Computed values

monoclinic Ti₄Se₃S (C2) | HSE06 hybrid DFT | energy of formation -1.34 eV/atom
tetragonal TaMnAl₂ (P4/mmm) | HSE06 hybrid DFT (remark: doubtful: it relaxed to a cell whose proportions differ from the given one's by over 8%) | energy of formation -0.22 eV/atom
tetragonal Hf₂VGe₂ (P4/mbm) | BEEF-vdW | energy of formation -0.55 eV/atom
rhombohedral MgGa₂O₄ (R3m) | optB88-vdW | energy of formation -2.36 eV/atom
tetragonal Au₂CuP (P4/mmm) | GGA-PBEsol | energy of formation 0.17 eV/atom
orthorhombic Ca₂LaAgSe₄ (Cmmm) | HSE06 hybrid DFT | energy of formation -1.82 eV/atom
rhombohedral PbGeS₂O₈ (R3̄m) | r2SCAN meta-GGA | energy of formation -1.43 eV/atom
Cu2HfSe3 (C2/m) | HSE06 hybrid DFT | energy of formation -0.92 eV/atom
rhombohedral AgAu₃Bi₄O₈ (R3̄m) | GGA-PBEsol | energy of formation -0.70 eV/atom
tetragonal SnPb₄CGe₄ (I4̄m2) | SevenNet-l3i5 (machine-learned potential) | energy of formation 0.48 eV/atom
SrAuO2 (R-3m) | r2SCAN meta-GGA | energy of formation -1.52 eV/atom
MgSn2ZnTe4 (Pmm2) | HSE06 hybrid DFT | energy of formation -0.36 eV/atom